First-principles data

formula & symmetry & case & functional & result \\
\hline
LaTlPb$_2$ & P4/mmm & - & r2SCAN & mass per unit volume 10.58 g cm⁻³; signed distance to the hull of all other phases (positive above) -7 meV atom⁻¹; atomization energy per atom 3.45 eV atom⁻¹; D(E$_F$) 0.32 per eV per atom \\
CuHg4Se5 & I-4m2 & - & r2SCAN+rVV10, from the optical spectrum & conduction-electron plasma energy 1.69 eV \\
RbKCdSiS$_4$ & I$\bar{4}$ & start: r²SCAN & G0W0 from r2SCAN & minimum direct gap from r²SCAN-based G₀W₀ 4.58 eV; difference between the direct and fundamental band gaps (G0W0 from r2SCAN) 0.11 eV \\
CuBeF4 & P21/c & - & r2SCAN+rVV10 & shear modulus μ 27 GPa; tensile modulus 67 GPa \\
NaMo$_6$S$_8$ & R$\bar{3}$ & - & r2SCAN & root-mean-square Fermi speed ⟨v_F²⟩^(1/2) 2.09 10⁵ m/s; anisotropy ratio of the plasma frequency (max/min) 1.26 \\
Mg$_2$RhSb & Fm$\bar{3}$m & - & r2SCAN & enthalpy of formation -0.22 eV atom⁻¹ \\
TlCuThTe3 & Cmcm & gap: HSE06, wavelength: 589, thickness: 500 & r2SCAN+rVV10 & calculated Kane energy at the minimum direct band gap 0.13 eV \\
Hg$_3$BO$_3$ & R$\bar{3}$c & - & r2SCAN with independent particles and HSE06's gap, at long wavelengths & static birefringence Δn (IPA) 0.375; long-wavelength refractive index (IPA) 2.16 \\
Li$_2$CdAl & F$\bar{4}$3m & - & PBEsol & phonon-limited electrical resistivity at 300 K in the lowest-resistivity direction 6.61 uOhm cm; maximum-to-minimum directional resistivity ratio 1.00; phonon-limited electrical resistivity at 77 K from the Ziman formula 0.80 uOhm cm; temperature coefficient of the phonon-limited resistivity at 300 K 0.39 % per K; Drude relaxation time at 300 K 15.9 fs; Drude plasma frequency ω$_p$ from PBEsol 6.82 eV \\
PaGeAs & P4/nmm & - & r2SCAN & mass per unit volume 9.60 g cm⁻³; atomization energy per atom 5.23 eV atom⁻¹; D(E$_F$) 0.456 per eV per atom \\
SbAsTe$_3$ & P3m1 & temperature: 300, doping: 18 & r2SCAN's bands with HSE06's correction to the gap (without spin-orbit coupling) & calculated band gap of the band structure used (negative for band overlap) 0.53 eV \\
TlPbBiF$_6$ & P3m1 & - & r2SCAN+rVV10 & enthalpy of formation -2.42 eV atom⁻¹ \\